{"compound": "perovskite CaTiO₃ with 1 Zn and 2 Ta both substituting for Ti per 8 formula units", "system": "most stable configuration found, fully relaxed cell, P1 symmetry", "method": "r2SCAN+rVV10", "remark": "not checked against measurements", "ECoN(Ti)": 5.8, "maximum displacement of titanium atoms from their ideal sites [Å]": 0.12, "mean Zn–X distance (X = bonded atom) [Å]": 2.067, "shortest nearest-neighbour bond length at Zn sites [Å]": 2.046, "ECoN(Zn)": 6, "maximum displacement of zinc atoms from their ideal sites [Å]": 0.01}